Calculated properties

Crystal  System  Method  max. atomic spin moment m$_s$ [μ_B]
PbO-type FeTe  2D sheet, 1L  GGA-PBE  1.854